Computed values

T′-La-438, Pb_Ni (site 2 of 2), on 1 of 6 sublattice sites | hybrid DFT (HSE06) | total magnetization of the cell 4 μ_B | largest local magnetic moment (spin contribution) 0.908 μ_B